Simulation summary

Mn substituted for Cu at the (211) twin boundary of θ-phase CuAl2 (one Cu atom replaced by solute per 0.74 nm² of GB, 0.7 Å from the boundary plane) was studied in DFT-r2SCAN (remark: not checked against measurements), where its segregation energy from a substitutional site in bulk CuAl2 (negative if bound) equals -0.13 eV.